Simulation summary

Th5AuSiAs3 in Imm2, (010) surface; r²SCAN+rVV10; work function 3.43 eV
BaW$_2$O$_7$ in P2$_1$/c; r2SCAN meta-GGA; formation energy -2.62 eV/atom
Ba$_4$Tc$_3$O$_{12}$ in R-3m, double counting: following, bands: r2scan, kelvin: 600; r²SCAN+DMFT at 600 K, paramagnetic; paramagnet's gap by DMFT 0.0 eV; paramagnet's largest lasting local moment along one axis by DMFT 1.10 μB; largest instantaneous local moment along one axis by DMFT 2.05 μB
Ni$_9$Ge in P4/m; DFT (PBEsol); density 9.42 g/cm³; energy above competing phases 28 meV/atom; states at Fermi level 1.59 per eV per atom
Sr2GaRuO6 in I4/m; r2SCAN meta-GGA; net magnetic moment 0.00 μB/atom
CeNi2 in Fd-3m, (111) surface, no spin; r2SCAN meta-GGA (remark: perhaps lowered by a distortion); surface energy 1.37 J/m2
iron monosilicide in Pm-3m, (110) surface plane, no spin; r2SCAN meta-GGA; surface energy 1.86 J/m2
LaCu$_2$O$_4$ in C2/c; a study of an altermagnet's splitting in HSE06 (with r²SCAN's k-mesh correction) (remark: from a coarse k-mesh); mean altermagnetic splitting in HSE06 0.035 eV
MnHfN2 in P63mc; r2SCAN meta-GGA; net magnetic moment 0.00 μB/atom
FeScGaAlN$_4$ in P-3m1; r2SCAN meta-GGA; formation energy -1.04 eV/atom
Mn$_6$SiB$_2$ in P-6; r2SCAN meta-GGA; bulk modulus 167 GPa
LaNiInRuO$_6$ in P-1; r²SCAN+U; largest atomic moment 1.64 μB; magnetisation 0.00 T; lead of parallel spins over the best other order -28 meV per magnetic atom
TiP$_3$N$_6$ in P2$_1$/c; r²SCAN+rVV10; calculated least direct gap 0.33 eV
ScHfFe$_6$ in P-6m2; r2SCAN meta-GGA; formation energy -0.12 eV/atom
MoF$_6$·H$_2$O in Cm; HSE06 hybrid DFT; calculated band gap 4.80 eV
CuCr$_4$VOS$_7$ in R3m, (10-14) surface plane; r2SCAN meta-GGA; surface energy 1.12 J/m2
AgGeF$_3$ in Pnma; r2SCAN meta-GGA; volume 16.5 Å³/atom
BiP2O6F in P21/c; r²SCAN+rVV10; density 4.97 g/cm³; energy above competing phases 14 meV/atom; cohesive energy 5.02 eV/atom
Ag2ZrS3 in Cmc21; the learned potential PET-MAD, at its own relaxed structure and not DFT's; volume in a learned potential, at its own relaxed structure 21.54 Å³ per atom; formation energy in a learned potential, at its own relaxed structures -0.950 eV per atom; energy above rivals in a learned potential, at its own relaxed structures 7 meV per atom
K$_3$Na$_3$Ba$_2$Sr$_4$Ir$_{18}$Ge$_{18}$ in Cmm2, (001) surface plane; r2SCAN meta-GGA; surface energy 0.15 J/m2
GeWO5 in I4/mmm; r²SCAN+rVV10; net magnetic moment 0.00 μB/atom
Be$_2$SnSiAs$_4$ in I-4; derived from G0W0 from HSE06; widening of HSE06's gap by G0W0 0.35 eV
Fr$_2$NiFeO$_4$ in P2$_1$/m; r²SCAN+U; volume 19.0 Å³/atom
MgNiFeGaO$_5$ in Cm; r²SCAN+U; largest atomic moment 3.66 μB; magnetisation 0.25 T; lead of parallel spins over the best other order -132 meV per magnetic atom
Ti2GeO5 in Imma; r²SCAN+U; volume 12.0 Å³/atom
WSi in P213; r2SCAN meta-GGA; net magnetic moment 0.00 μB/atom
SrIn$_2$SnN$_4$ in R3m; r2SCAN meta-GGA; density 6.80 g/cm³; cohesive energy 3.86 eV/atom
Cu$_3$VS$_3$ in P4$_2$/mnm; r²SCAN+rVV10; density 4.83 g/cm³; energy above competing phases 159 meV/atom; cohesive energy 4.30 eV/atom; states at Fermi level 0.15 per eV per atom
NiCoScF$_7$ in Cc; r²SCAN+U; net magnetic moment 0.00 μB/atom
Sc$_2$Fe$_3$Si$_3$ in Im-3m; r2SCAN meta-GGA; largest atomic moment 2.08 μB; magnetisation 0.51 T; size of the spin polarisation at Fermi level 50 %; lead of parallel spins over the best other order 39 meV per magnetic atom
Fe$_4$C in I4/mmm; r2SCAN meta-GGA; calculated band gap 0.00 eV
Pb3Fe4O9 in R-3; r²SCAN+U; density 5.99 g/cm³; energy above competing phases 125 meV/atom